Computed values

crystal; space group; method; degree of compensation of positive thermal expansion by NTE modes at T = 300 K, calculated with PBEsol [%]
Rb2Pt3Se4; Fmmm, No. 69; PBEsol; 1
KOH·2H2O; P4mm, No. 99; PBEsol; 4
RbNaCdTe2; I-4m2, No. 119; PBEsol; 0.0
CsGaH4; Pnma, No. 62; PBEsol; 0.0
NaTlSe2; I4/mcm; PBEsol; 1